Simulation summary

DFT (r2SCAN) gives the InSc2 (0001) surface (space group P6_3/mmc, No. 194) (outermost layer half a plane of Sc, subsurface ScIn) a directionally averaged tensile surface stress of 0.5 N/m. DFT (r2SCAN) gives the δ-hafnium nitride (111) surface (outermost layer half a plane of Hf, subsurface N) a directionally averaged tensile surface stress of 1.1 N/m. r2SCAN+rVV10 gives the AsCaSbSrZn (130) surface (space group Cmc2_1, No. 36) (outermost layer Ca, subsurface Zn) a directionally averaged tensile surface stress of 0.4 N/m. DFT (r2SCAN) predicts that the (130) surface of BaYCuS3 (space group Cmcm) (ending in Cu over Ba) has a directionally averaged tensile surface stress of 0.8 N/m. r2SCAN+rVV10 gives the (10-10) surface of Zr5Te6 (space group P-3m1) (ending in Te over 2 Te, 2 Zr and Zr) a directionally averaged tensile surface stress of 0.5 N/m. DFT (r2SCAN) gives the Al2PdY (021) surface (space group Cmcm, No. 63) (outermost layer Y, subsurface Al) a directionally averaged tensile surface stress of 1.9 N/m. r2SCAN+rVV10 gives the AlCCl4CuO (010) surface (space group P-1, No. 2) (outermost layer half a plane of Cl, subsurface O) a directionally averaged tensile surface stress of 0.0 N/m. DFT (r2SCAN) gives the OPb2Ti6 (10-10) surface (space group P-3m1, No. 164) (outermost layer TiPb, subsurface 2 Ti) a directionally averaged tensile surface stress of 1.6 N/m. DFT (r2SCAN) predicts that the AsCo2LaN (001) surface (space group Cmcm, No. 63) (outermost layer half a plane of LaAs, subsurface Co) has a directionally averaged tensile surface stress of 0.5 N/m. DFT (r2SCAN) gives the NpP4S12 (100) surface (space group I4_1/a, No. 88) (outermost layer PS, subsurface S) a directionally averaged tensile surface stress of 0.1 N/m. DFT (r2SCAN) gives the (10-11) surface of Mg5Rh2 (space group P63/mmc) (ending in half a plane of Mg over Mg and 2 Rh) a directionally averaged tensile surface stress of 0.4 N/m. DFT (r2SCAN) gives the cubic perovskite strontium titanate (110) surface (outermost layer half a plane of O, subsurface SrTiO) a directionally averaged tensile surface stress of 0.2 N/m. r2SCAN+rVV10 predicts that the AlCuGa4Te8 (101) surface (space group P-42m, No. 111) (outermost layer 2 Te, subsurface 2 Ga) has a directionally averaged tensile surface stress of 0.1 N/m. DFT (r2SCAN) predicts that the CrIrNi2 (112) surface (space group I-4m2, No. 119) (outermost layer CrIrNi2, subsurface CrIrNi2) has a directionally averaged tensile surface stress of 1.7 N/m. DFT (r2SCAN) gives the Pd3S4Y (100) surface (space group Pm-3n, No. 223) (outermost layer half a plane of YPd2, subsurface PdS4) a directionally averaged tensile surface stress of -0.4 N/m. DFT (r2SCAN) gives the (01-12) surface of NiPt (space group R-3m) (ending in NiPt over NiPt) a directionally averaged tensile surface stress of 3.1 N/m. r2SCAN+rVV10 gives the (111) surface of K2PdBr4 (space group P4/mmm) (ending in Br over K2PdBr2) a directionally averaged tensile surface stress of 0.1 N/m. DFT (r2SCAN) predicts that the AsSc5Se4 (011) surface (space group Immm, No. 71) (outermost layer half a plane of Sc, subsurface Se, Sc, Se, Sc and As) has a directionally averaged tensile surface stress of 0.8 N/m. DFT (r2SCAN) gives the iron chromium sulfide (100) surface (space group C2/m, No. 12) (outermost layer Cr, subsurface 2 S) a directionally averaged tensile surface stress of -0.6 N/m. DFT (r2SCAN) predicts that the FeO4Sr2 (110) surface (space group I4/mmm, No. 139) (outermost layer half a plane of O, subsurface Sr2FeO2) has a directionally averaged tensile surface stress of 0.6 N/m. DFT (r2SCAN) predicts that the (11-20) surface of Nd3UO6Cl3 (space group P63/m) (ending in Cl over Cl, half a plane of Nd, 2 O and Nd) (remark: 4f levels left out) has a directionally averaged tensile surface stress of 0.3 N/m. DFT (r2SCAN) gives the B2 AuMg (100) surface (outermost layer half a plane of Au, subsurface Mg) a directionally averaged tensile surface stress of 1.1 N/m. DFT (r2SCAN) gives the AsCdGeP (010) surface (space group Cc, No. 9) (outermost layer P, subsurface Ge) a directionally averaged tensile surface stress of 0.8 N/m. DFT (r2SCAN) predicts that the (100) surface of CuRu2O6 (space group P42/mnm) (ending in 3 O over CuRu2) has a directionally averaged tensile surface stress of 1.0 N/m.